DFT results

CaFe4B4 [P42/n] by DFT-PBE => D_calc 5.45 g/cm^3, energy above the convex hull of competing phases -35 meV/atom, energy of cohesion 5.54 eV/atom, N(EF) 0.25 per eV per atom